We ran SevenNet-0 (machine-learned potential) on rock-salt NaCl in Fm-3m and found that its B_0 is 26 GPa. Experiment gives NaCl (Fm-3m) a bulk modulus of 24 GPa (300 K).
We ran r²SCAN on Al5N4As in I-4 and found that its B_0 is 167 GPa.
When AlGa2InO6 in R3 is calculated with MACE-MPA-0 (machine-learned potential), the B_0 is 186 GPa.
We ran GGA-PBEsol on ZnCa3O4 in Pm-3m and found that its B_0 is 125 GPa.
We ran GGA-PBE on Sr2SnNbO6 in P4/mmm and found that its B_0 is 78 GPa.
We ran MACE-MPA-0 (machine-learned potential) on Al8CuPtIr2 in C222 and found that its B_0 is 145 GPa.
We ran GGA-PBE on BiSb7 in R3m and found that its B_0 is 34 GPa.
When AlSc3N4 in C2/m is calculated with GGA-PBEsol, the B_0 is 219 GPa.
We ran MACE-MPA-0 (machine-learned potential) on Ir2NiRhAl8 in C222 and found that its B_0 is 71 GPa.
When AlScN2 in P4/mmm (at a pressure of 6 GPa) is calculated with SevenNet-0 (machine-learned potential), the B_0 is 272 GPa.
When zinc-blende GaP in F-43m is calculated with PBE+D3(BJ), the B_0 is 86 GPa. As measured, it has a bulk modulus of 89 GPa (cubic).
We ran DFT-LDA on aleksite (Bi2PbS2Te2) and found that its B_0 is 48 GPa.